Calculated properties

Compound & Symmetry & System & Method & Remark & Result \\
\hline
monoclinic Al$_2$AsGaP$_2$ & Cm & neutral arsenic vacancy (VAs), 36-atom simulation cell & revTPSS & - & theoretical maximum bandgap in the neighbourhood of the Fermi energy 0.857 eV; theoretical occupied-unoccupied gap 0.000 eV \\
La2Ni2Sn & P4/mbm & (100) surface, 3.7 Å film & HSE12 & - & density of electronic states g(E) within roughly 0.2 eV on either side of the Fermi level 0.590 states/eV per atom \\
NbMoSi & Pnma & - & r²SCAN & - & theoretical band-gap energy 0.00 eV \\
orthorhombic GaMgSc(0 0 1) & Pnma & 16.6 Å thin film & PBEsol & - & surface energy per unit area 1.32 J/m² \\
monoclinic ordered BaSn$_{0.5}$Ge$_{0.5}$ & P2$_1$/m & neutral barium vacancy (VBa) (next to 8 Ba, 3 Ge and 4 Sn), pure-element reservoirs, 32-atom supercell & PBEsol & - & defect formation energy 2.32 eV \\
orthorhombic yttrium nickelate (YNiO$_3$) & Pnma & - & HSE06 & - & theoretical band-gap energy 0.00 eV \\
hexagonal Ba$_4$O$_9$Ta$_2$ & P6$_3$/m & selenium-on-oxygen substitution (SeO) (4-fold site), 1 of 18 replaced & MACE-MPA-0 (machine-learned potential) & - & substitutional energy 2.72 eV \\
tetragonal Ge$_5$La$_8$Te & I-4 & tin-on-germanium substitution (SnGe) (site 1 of 2), 1 of 10 replaced & r²SCAN & - & cell length a 9.483 Å; unit cell dimension c 9.425 Å; ⟨d$_{NN}$⟩ (dopant site, 8-fold coordination) 3.325 Å; change in cell volume per atom 1.251 % \\
trigonal Ag$_2$KRbTe$_2$(11-20) & P-3m1 & 11.8 Å thin film & r2SCAN+D4 & - & theoretical band-gap energy 1.62 eV \\
cubic IrNiSi & F-43m & gallium-on-silicon substitution (GaSi), 1 of 8 replaced & SOGGA & - & substitutional energy 1.83 eV \\
monoclinic Pd$_2$Sn$_3$Sr$_3$ & C2/m & - & PBEsol & - & Debye temperature (elastic) 212.6 K \\
rhombohedral La$_2$NaO$_6$Ta & R3 & neutral lanthanum vacancy (VLa) (site 1 of 2), 30-atom simulation cell & vdW-DF-cx & doubtful: the cell, or its vacuum, may be too small for this result & highest spin magnetic moment among all atomic sites 0.946 Bohr magnetons \\
rhombohedral CCr$_2$Pd$_2$(10-11) & R-3m & 9.6 Å thin film & HSEsol & - & density of electronic states g(E) within roughly 0.2 eV on either side of the Fermi level 0.368 states/eV per atom; spin polarization P close to the Fermi level 37.38 %; highest spin magnetic moment among all atomic sites 2.965 Bohr magnetons \\
Zr3Mn2Au & P4/mmm & (110) surface, 4.5 Å film & PBEsol & - & mean distance to the closest neighbouring atom 2.406 Å; film thickness measured between the outermost atomic centers 2.711 Å; closest atom–atom distance 2.299 Å \\
tetragonal CsCuF$_3$(1 0 0) & P4/mbm & 12.9 Å thin film & LDA & - & density of electronic states g(E) within roughly 0.2 eV on either side of the Fermi level 0.234 states/eV per atom; highest spin magnetic moment among all atomic sites 0.016 Bohr magnetons \\
orthorhombic C$_3$Hf$_4$O & Cmmm & boron-on-carbon substitution (BC) (site 1 of 2), 1 of 12 replaced & PBEsol & - & substitutional energy 1.08 eV \\
tetragonal CuNiZr$_4$ & I422 & - & HISS & - & theoretical band-gap energy 0.00 eV \\
strontium dithionate (SrS$_2$O$_6$) & - & chlorine-on-sulfur substitution (ClS) in a sheet, 25% Cl substitution & WC & doubtful & ionization potential (IP) 6.19 eV \\
trigonal AlCo$_2$Si$_2$ & P-3m1 & platinum-on-aluminum substitution (PtAl), 1 of 6 replaced & r²SCAN & - & density of electronic states g(E) within roughly 0.4 eV on either side of the Fermi level 0.422 states/eV per atom \\
monoclinic Ga$_3$InP$_3$Sb & Pm & - & PBEsol & - & volume 23.4 Å3/atom \\
Ag3Au & Pmmn & - & HSE06 & - & theoretical band-gap energy 0.00 eV \\
monoclinic Ag$_3$Au$_2$In$_3$NiPd$_6$ & Cm & - & MS1 & - & net spin moment 0.05 Bohr magnetons per atom \\
Ga2Al2PAs3 & Pmm2 & Sb substituting for As (site 1 of 2), 1 in 12 & GAM & - & theoretical maximum bandgap in the neighbourhood of the Fermi energy 1.284 eV; theoretical occupied-unoccupied gap 1.284 eV \\
hexagonal ordered Si$_{0.5}$Ge$_{0.5}$ & P6$_3$mc & vanadium-on-silicon substitution (site 1 of 3), 1 of 18 replaced & r²SCAN & doubtful: the moment doesn't fit the electron count, so bands are partly filled on this k-mesh & net μ$_{spin}$ per cell 1.878 Bohr magnetons; highest spin magnetic moment among all atomic sites 1.908 Bohr magnetons \\
rhombohedral Ru$_3$Te$_8$ & R-3 & - & r²SCAN & - & cell length a 9.342 Å; unit cell dimension c 10.92 Å \\
tetragonal Cr$_2$V$_3$(0 0 1) & I4/mmm & 14.5 Å thin film & HSE06 & - & theoretical band-gap energy 0.00 eV \\
Cu2Ni3Ge2 & R-3m & (10-11) surface, 10.1 Å film & HSE06 & - & theoretical band-gap energy 0.00 eV \\
trigonal Co$_5$FePd$_2$ & P3m1 & - & HSE06 & - & theoretical band-gap energy 0.00 eV \\
tetragonal magnesium acetylide (MgC$_2$) & P4$_2$/mnm & copper-on-magnesium substitution (CuMg), 1 of 16 replaced & PBEsol & doubtful & theoretical maximum bandgap in the neighbourhood of the Fermi energy 0.816 eV \\
tetragonal CsGdTe$_4$(1 0 0) & P4/nbm & 13.5 Å thin film & PBEsol & - & net spin moment 1.17 Bohr magnetons per atom \\
stannite CZGSe & - & - & HISS & - & theoretical occupied-unoccupied gap 1.424 eV \\
trigonal C$_4$Nb$_3$Ta$_3$W$_2$ & P3m1 & phosphorus-on-carbon substitution (PC) (next to 3 Nb and 3 W), 1 of 16 replaced & BEEF-vdW & doubtful: it includes the strain energy of another functional's geometry & substitutional energy 1.81 eV \\